Computed values

compound  symmetry  case  functional  remark  result
SrCa$_{2}$F$_{6}$(1 1 0) slab  Immm  9.8 Å film  DFT-PBE  -  average nearest-neighbour interatomic distance 2.392 Å; slab thickness between the outermost nuclei 8.106 Å; shortest interatomic distance d$_{min}$ 2.360 Å
(10-10)-oriented ordered In0.5Ga0.5AlO3 surface  P-3m1, no. 164  slab thickness = 8.2 Å  PBE+D3(BJ)  doubtful: it includes the strain energy of another functional's geometry  E$_{surf}$ 1.28 J/m²
FeCoNi$_{2}$(1 1 0) slab  Pmmm  6.0 Å film  DFT (LDA)  -  WF 5.15 eV
In4P3N  P-43m  -  DFT-PBE  doubtful  density of states N(E) averaged over approximately E$_{F}$ ± 0.4 eV 0.057 states/eV per atom
ordered Cd$_{0.2}$Zn$_{0.8}$S(11$\bar{2}$0) slab  R3m  5.8 Å film  DFT-PBE  -  IP 5.96 eV
RuCuAl  F$\bar{4}$3m  point defect Zn$_{Al}$, 1 in 8  DFT-PBE  -  substitution energy 0.94 eV
IrPd  P4/mmm  -  MACE-MPA-0 (machine-learned potential)  -  volume 14.7 Å3/atom
B$_{2}$Al$_{3}$P$_{4}$As  R3m  -  DFT (LDA)  -  computed maximum gap around the Fermi energy 0.440 eV; computed HOMO-LUMO gap 0.440 eV